Computed values

trigonal Pt2Se6Ta (P-3m1), point defect Bi_Ta, 1 in 4; PET-OMat-S (machine-learned potential) (remark: doubtful: it includes the strain energy of another functional's geometry); substitutional energy 1.7 eV
zinc-blende HgSe (F-43m), P substituting for Hg, 1 in 16; PBEsol; substitutional energy 2.2 eV
B3 BeS, point defect Sb_S, 1 in 27; PBEsol; substitutional energy 4.8 eV
hexagonal HfW2 (P63/mmc), point defect Re_W (6-fold site), 1 in 24; HSE06; substitutional energy -0.8 eV
triclinic Pb2STe (P1), point defect P_S (site 2 of 3), 1 in 6; r2SCAN; substitutional energy 1.9 eV
hexagonal Al3Pd2Y (P6/mmm), point defect Cd_Al, 1 in 18; HSE06; substitutional energy 1.1 eV
monoclinic Al7Fe5La (C2), point defect Pb_Al (next to 7 Al, 6 Fe and 1 La), 1 in 14; SevenNet-0 (machine-learned potential); substitutional energy 1.5 eV
cubic Ca3Ge4Ru4 (I-43m), point defect Zn_Ge, 1 in 12; BEEF-vdW (remark: doubtful: it includes the strain energy of another functional's geometry); substitutional energy 1.4 eV